DFT results

| Formula | Case | Functional | Remark | O 1s chemical shift in binding energy, referenced to the average of all O sites in the defect-free film [eV] |
|---|---|---|---|---|
| InGaZnO$_{4}$ in the amorphous state | O atom (neighbours Zn at 1.89 Å (which has 4 O), In at 2.14 Å (6 O), Zn at 2.20 Å (5 O), In at 2.21 Å (6 O)), pristine, quenched model 3 | r2SCAN ΔSCF | not checked against measurements; a learned potential made the glass | -0.68 |